| Compound | Symmetry | Theory | Remark | Semilocal ionisation potential IP = E$_{vac}$ − E$_{V}$ [eV] | Electron affinity at the semilocal level [eV] |
|---|---|---|---|---|---|
| TiSb(PO$_{4}$)$_{3}$(0001) surface | R$\bar{3}$, no. 148 | r²SCAN+U+rVV10 | about 1.1 eV more on a face of like energy | 8.54 | 4.82 |